Calculated properties

1. Ce₂Pd₂In(1 0 0) surface (space group P4/mbm, #127), 3.8 Å film: PBEsol density of states within about 0.2 eV of the Fermi energy 3.730 states/eV per atom, largest on-site spin moment 0.993 μ_B
2. La₂ZnIn(1 1 0) surface (space group P4/mmm, #123), 10.6 Å film: r²SCAN+SOC (remark: doubtful: the cells may differ in a second way, such as a distortion that only some of them made, so their differences needn't come from the stated change) density of states within about 0.2 eV of the Fermi energy 0.809 states/eV per atom
3. Y3CuZn2 (space group P4/mmm), (110) surface, 9.8 Å film: r²SCAN+SOC density of states within about 0.2 eV of the Fermi energy 0.790 states/eV per atom
4. Ti₃W(0 0 1) surface (space group Cmcm, #63), 8.8 Å film: vdW-DF-cx density of states within about 0.2 eV of the Fermi energy 1.403 states/eV per atom